Simulation summary

Compound; Space group; Method; Result
Sr2Zn5Al5; Pmmm, orthorhombic; r2SCAN; "r2SCAN London penetration depth λ_L in the clean limit, including any SOC correction 42 nm; clean-limit coherence length (r2SCAN, with any SOC correction) 1978 nm; λ_ep⟨(ħω)²⟩ in r²SCAN, including any correction for spin–orbit coupling 190 meV²; ω_log (r2SCAN, with any SOC correction) 16.9 meV"
Zr3GaN; Cmcm, orthorhombic; r2SCAN; "r2SCAN London penetration depth λ_L in the clean limit, including any SOC correction 61 nm; clean-limit coherence length (r2SCAN, with any SOC correction) 1089 nm; λ_ep⟨(ħω)²⟩ in r²SCAN, including any correction for spin–orbit coupling 267 meV²; ω_log (r2SCAN, with any SOC correction) 20.6 meV"
SrPdIn4; Cmcm, orthorhombic; r2SCAN; "r2SCAN London penetration depth λ_L in the clean limit, including any SOC correction 47 nm; clean-limit coherence length (r2SCAN, with any SOC correction) 2956 nm; product λ⟨ω²⟩ of EPC constant and mean square phonon frequency 48.4 meV²; ω_log (r2SCAN, with any SOC correction) 8.9 meV"
Ba3Ga2Ge2; Immm, orthorhombic; r2SCAN; "r2SCAN London penetration depth λ_L in the clean limit, including any SOC correction 107 nm; clean-limit coherence length (r2SCAN, with any SOC correction) 3358 nm; λ_ep⟨(ħω)²⟩ in r²SCAN, including any correction for spin–orbit coupling 53 meV²; ω_ln 10.1 meV"